First-principles data

1. Nb5CuSn3 in P63/mcm: r2SCAN meta-GGA DOS(EF)/(mean DOS on the fuller side) 0.596, avg. density of states g(E) (fuller side) 0.84 per eV per atom